| crystal | symmetry | system | functional | E_f [eV/atom] |
|---|---|---|---|---|
| monoclinic Sb3AlAs2P2 | Pm, monoclinic | superlattice, 2/2 stacking | MACE-MPA-0 (machine-learned potential) | 0.0 |